First-principles data

orthorhombic ZrPdSi in Pnma, Ti_Zr, 1/8 substitution; r²SCAN+D3(BJ)-ATM; substitution energy E_sub 0.67 eV
tetragonal SrFe2P2 in I4/mmm, (101) surface plane, film thickness 7.1 Å; DFT-PBEsol; mean NN distance 2.352 Å; film thickness t from the outermost nuclear positions 6.078 Å; shortest nearest-neighbor distance 2.146 Å
triclinic AuSiAs in P1, P_Si (site 2 of 2), 1/12 substitution; mBEEF (remark: doubtful: it includes the strain energy of another functional's geometry); substitution energy E_sub 0.33 eV
In5Al in Cmmm, neutral In vacancy (site 3 of 3), 36-atom cell, In-rich; DFT-HSE06 (remark: doubtful: it includes the strain energy of another functional's geometry); formation enthalpy 0.24 eV
Sb2Te5, 2D sheet; DFT (LDA); E_vac − E_VBM 5.15 eV
hexagonal LaZnAsN in P6_3mc; GAM (remark: doubtful: it includes the strain energy of another functional's geometry); ΔE_f -0.32 eV atom⁻¹
tetragonal Ni5GaBi in P4/mmm; DFT-PBEsol; electronic DOS in a window of about ±0.4 eV centered on the Fermi energy 0.751 states/eV per atom
Pt2Au2Cu3 in P-1; EAM (force field); softest optical mode frequency at q = 0 (negative if unstable) 65.97 cm^-1
Sr2FeNbO6 in P21/c; PBEsol0 (remark: not the ground state); calculated largest energy gap near the Fermi level 3.441 eV; calculated gap between the highest occupied and lowest unoccupied levels 3.441 eV; maximum local spin moment 4.188 μB [experiment: Sr2FeNbO6 (cubic double perovskite, Fm-3m): band gap 2.06 eV]
orthorhombic ordered In0.75Ga0.25Se0.75S0.25 in Pmc2_1; rVV10; Hill-averaged shear modulus G_H 13.63 GPa; E_Hill 35.24 GPa; isotropic Poisson ratio (VRH) 0.293
orthorhombic ordered Cd0.125Zn0.875Se0.25Te0.75 in Pmm2, V_Zn^× (site 5 of 5), 32-atom supercell; vdW-DF-C09; calculated largest energy gap near the Fermi level 1.099 eV; calculated gap between the highest occupied and lowest unoccupied levels 0.000 eV
MnFePt4Ga2 in P4/mmm, Os substituting for Fe, 1 in 4; r²SCAN+rVV10; electronic DOS in a window of about ±0.4 eV centered on the Fermi energy 0.388 states/eV per atom; electron spin polarization in an energy window around E_F -19.59 %; total spin moment m_s of the cell 30.17 μB; maximum local spin moment 4.089 μB
cubic PdAu7 in Fm-3m; EAM (force field); Hill-averaged shear modulus G_H 30.50 GPa; E_Hill 86.37 GPa; C11 192.4 GPa; C12 159.9 GPa; C44 46.44 GPa; isotropic Poisson ratio (VRH) 0.416
trigonal Cs2LiCrBr6 in P-3m1, (10-10) surface plane, film thickness 12.9 Å; vdW-DF2; electron affinity (EA) 3.82 eV
tetragonal Y4ScAs5 in I4/m; HLE17; electronic DOS in a window of about ±0.2 eV centered on the Fermi energy 0.070 states/eV per atom
orthorhombic Ca3Cu2O5 in Immm, O_i^×, 50-atom supercell, elemental reference states; MACE-MPA-0 (machine-learned potential); formation enthalpy 0.39 eV
monoclinic HfSn3O8 in Cm, V_O^× (site 6 of 8), 36-atom supercell; DFT-r2SCAN; calculated largest energy gap near the Fermi level 1.897 eV; calculated gap between the highest occupied and lowest unoccupied levels 1.897 eV
purple plague (gold dialuminide), Re_Au, 1/16 substitution; DFT-HSE06 (remark: doubtful); substitution energy E_sub 2.16 eV
orthorhombic V3SiC in Cmcm; DFT (LDA); electronic DOS in a window of about ±0.2 eV centered on the Fermi energy 0.618 states/eV per atom
rhombohedral potassium hexafluoroplatinate(V) (KPtF6) in R-3m, Sr_K, with 25% strontium; HSEsol (remark: doubtful: the run may have ended in a false, metastable or unconverged electronic or spin state); electronic DOS in a window of about ±0.4 eV centered on the Fermi energy 0.639 states/eV per atom
alpha-molybdic anhydride in Pnma, Ge_Mo, with 25% germanium; r²SCAN+rVV10; total spin moment m_s of the cell 2 μB; maximum local spin moment 0.829 μB
monoclinic NiC2N2S2 in C2/m, V_N^×, 42-atom supercell; TASK; total spin moment m_s of the cell 11 μB; maximum local spin moment 1.491 μB
trigonal CoPdNi4 in P3m1, (11-20) surface plane, film thickness 5.1 Å; DFT-r2SCAN (remark: doubtful: it includes the strain energy of another functional's geometry); specific surface energy 2.11 J m⁻²
monoclinic Sc6Co3AsP2 in C2; PBEsol+DMFT; maximum dynamically screened moment of a d shell in the paramagnetic state 0.253 μB; maximum short-time (τ = 0) d-shell moment 1.431 μB; quasiparticle mass enhancement 1.288
tetragonal Mg6ZnGa in P4/mmm; DFT-PBEsol; atomic volume 19.8 Å³/atom
Pb7S2Se2Te3 in C2/m, neutral Se-on-S antisite, 42-atom cell, from the pure elements; DFT (LDA) (remark: doubtful: it includes the strain energy of another functional's geometry); formation enthalpy 0.04 eV
triclinic ordered WVS3.5Se0.5 in P1, Cr_V (site 1 of 2), 1/4 substitution; SOGGA11; electronic DOS in a window of about ±0.4 eV centered on the Fermi energy 0.396 states/eV per atom; electron spin polarization in an energy window around E_F -15.57 %; total spin moment m_s of the cell 0.737 μB; maximum local spin moment 1.071 μB
Zr4InSiC2 in P-6m2, neutral Zr vacancy (site 2 of 2), 32-atom cell; DFT-PBEsol; electronic DOS in a window of about ±0.4 eV centered on the Fermi energy 0.427 states/eV per atom
trigonal Zn16CS15 in P3m1; mBEEF (remark: doubtful: the moment doesn't fit the electron count, so bands are partly filled on this k-mesh); maximum local spin moment 0.556 μB
tetragonal Ir2AgZn9 in P4/mmm, Al_Zn (site 1 of 4), 1/36 substitution; DFT-PBEsol; electronic DOS in a window of about ±0.4 eV centered on the Fermi energy 0.301 states/eV per atom
orthorhombic FeAl6 in Cmcm, Na_Al (site 2 of 3), 1/24 substitution; DFT-PBEsol; electronic DOS in a window of about ±0.4 eV centered on the Fermi energy 0.312 states/eV per atom
tetragonal Zr4ZnGa in P4/mcc, (101) surface plane, film thickness 4.1 Å; DFT-HSE06 (remark: doubtful: it includes the strain energy of another functional's geometry); specific surface energy 1.72 J m⁻²